Calculated properties

a single Hf adatom at a close-packed step of Rh(100); transition-state theory on r2SCAN+rVV10 with PBEsol's prefactor (remark: this method missed its lab check on barriers; the program warned about an electronic state; the slab's magnetism may be an artefact; the prefactor is assumed, and may be tenfold off); rate constant k(25 °C) per path for descent of the step by the exchange mechanism 0.00043 s⁻¹; rate constant k(100 °C) per path for descent of the step by the exchange mechanism 0.59 s⁻¹; rate constant k(250 °C) per path for descent of the step by the exchange mechanism 2200 s⁻¹; rate constant k(400 °C) per path for descent of the step by the exchange mechanism 220000 s⁻¹
single Mg adatom at a close-packed step of Au(100); transition-state theory on RPBE with r2SCAN+rVV10's prefactor (remark: the same calculation in r2SCAN+rVV10 missed its lab check on barriers; the prefactor is assumed, and may be tenfold off); rate constant k(25 °C) per path for descent of the step by the exchange mechanism 4.8e+10 s⁻¹; rate constant k(100 °C) per path for descent of the step by the exchange mechanism 1.3e+11 s⁻¹
single adatom of Co at a step of type A (square microfacet) on Ru(0001); transition-state theory on PBEsol (remark: the same calculation in r2SCAN+rVV10 missed its lab check on barriers; the prefactor is assumed, and may be tenfold off); rate constant k(25 °C) per path for descent of the step by the exchange mechanism 2.6 s⁻¹; rate constant k(100 °C) per path for descent of the step by the exchange mechanism 720 s⁻¹; rate constant k(250 °C) per path for descent of the step by the exchange mechanism 430000 s⁻¹; rate constant k(400 °C) per path for descent of the step by the exchange mechanism 1.5e+07 s⁻¹
a single Ni adatom at a close-packed step of Cu(100); transition-state theory on RPBE with r2SCAN+rVV10's prefactor (remark: the same calculation in r2SCAN+rVV10 missed its lab check on barriers; the prefactor is assumed, and may be tenfold off); rate constant k(25 °C) per path for descent of the step by the exchange mechanism 45000 s⁻¹; rate constant k(100 °C) per path for descent of the step by the exchange mechanism 1.8e+06 s⁻¹; rate constant k(250 °C) per path for descent of the step by the exchange mechanism 1.2e+08 s⁻¹; rate constant k(400 °C) per path for descent of the step by the exchange mechanism 1.2e+09 s⁻¹